DFT results

α-cristobalite SiO2(101) with 4.9 OCH3 per nm², surface O atom (bonded to Si, and to Ga of the adsorbate; 1.3 Å below the adsorbate-free surface's top heavy atom) beside reacted GaMe3 (split into C2H6Ga (on O) and C2H6 (with CH3 from the slab, with no bond to the surface)), coverage 0.61 per nm²
functional: r2SCAN+rVV10
remark: other products may be lower
bond distance R(O–Si): 1.59 Å
O–Ga bond length to the adsorbate: 1.84 Å